{"formula": "monoclinic HfO2", "sg": "P21/c", "case": "Nb on Hf's site, charge +1, no free-carrier scattering, averaged over directions", "xc": "HSE06 (partly with r2SCAN force constants) + T-matrix and Boltzmann transport", "remark": "the same calculation in r2SCAN missed its lab check on dopants that give free carriers; the defect's scattering is probably a little low; the host's anharmonic force constants fit less well than usual", "lattice heat conductivity for 1 × 10¹⁷ defects per cubic centimetre at 300 K [W m-1 K-1]": 13.1, "κph (T = 300 K, n_def = 1 × 10¹⁸ cm⁻³) [W m-1 K-1]": 13.0, "phononic thermal conductivity at 300 K with 1 × 10¹⁹ defects per cubic centimetre [W m-1 K-1]": 13.0, "κph (T = 300 K, N_def = 1 × 10²⁰ cm⁻³) [W m-1 K-1]": 12.4, "kL (300 K, defect conc. 1e21 cm⁻³) [W m-1 K-1]": 9.56}
{"formula": "gas-phase reaction Hf(SiMe3)Cl3 → HfCl3 + SiMe3", "xc": "a collision-limit estimate on CCSD(T)//PBE0-D3(BJ)", "remark": "not checked against measurements", "log10(k∞,max/s⁻¹) at 200 °C": -9.4, "log10(k∞,max/s⁻¹) at 300 °C": -4.4, "log10(k∞,max/s⁻¹) at 400 °C": -0.9}
{"formula": "Si(100)-2×1:H, with a single H on every dimer atom", "case": "reaction Ru(C6H6)(chd) → RuC12H14(H)* (in which its Ru-C bond parts, with what it took from the surface in brackets; Ru(C6H6)(chd) = (benzene)(1,3-cyclohexadiene)ruthenium), lateral cell area 1.18 nm², under 10 Pa of gas", "xc": "transition-state theory on optB88-vdW//r2SCAN+rVV10", "remark": "r2SCAN+rVV10 missed its lab check on sticking probabilities; a lower path may exist; with estimated vibrations", "log10 of the rate constant from the adsorbed state in s⁻¹ at 250 °C": 1.3}
{"formula": "normal Si-Si bond near the interface between SiO2 and Si0.75Ge0.25(001) strained to the Si lattice constant", "case": "1.6 Å into the Si0.75Ge0.25 from interface 1, total charge 0, reaction: Si-Si + HCl → Si-Cl + H-Si", "xc": "RPBE", "remark": "one path at one site in one model; not checked against measurements", "total-energy change from initial to final state [eV]": 0.59}
{"formula": "reaction SiF2Cl2⁺(g) → SiFCl2⁺(g) + F(g)", "xc": "ωB97M-V//ωB97X-D3(BJ)", "remark": "not checked against measurements", "dissociation energy D_0 [eV]": 2.89}
{"formula": "polar orthorhombic (Pca21) ZrO2 with Ca on 3.12% of the cation sites and compensating vacancies on 1.56% of the O sites", "case": "(001) thin film, 0% epitaxial strain, one Zr31CaO63 SQS supercell, lowest unconstrained path found for ferroelectric switching of 32 f.u.", "xc": "r2SCAN+rVV10", "volume per cation at the transition state [Å³]": 34.07, "computed band gap (at the transition state) [eV]": 4.36}
{"formula": "the reaction CH3CHCH* → CH3CCH* + H* on Si-terminated tetragonal MoSi2(112)", "xc": "harmonic transition-state theory on r2SCAN+rVV10//rev-vdW-DF2", "remark": "the same calculation in rev-vdW-DF2 missed its lab check on barriers; the surface itself rearranges; the saddle is mainly another motion than the bond's breaking", "log10 of the forward rate constant in s⁻¹ at 200 °C": -4.2, "log10 of the forward rate constant in s⁻¹ at 300 °C": -1.6, "log10 of the forward rate constant in s⁻¹ at 400 °C": 0.2, "300 °C reverse rate constant per site at unit coverages, log10(k/s⁻¹)": -1.5}
{"formula": "bare Ru(0001)", "case": "reaction [C2H5S]* + Hf(NMe2)4 → NMe2* + [C2H5S]Hf(NMe2)3 (Hf(NMe2)4 = tetrakis(dimethylamido)hafnium) at a full inhibitor layer of ethanethiol (bound by EtSH → C2H5S* + ½ H2; 6.3 per nm²), less one molecule per cell,, 1.57 nm² cell, gas at 10 Pa", "xc": "transition-state theory on r2SCAN+rVV10", "remark": "not checked against measurements; from a constrained structure, not a true saddle; with estimated vibrations", "log10 of the pre-exponential factor for the reaction from the adsorbed state in s⁻¹ at 250 °C": 8.6, "log10 of the rate constant from the adsorbed state in s⁻¹ at 250 °C": -21.8}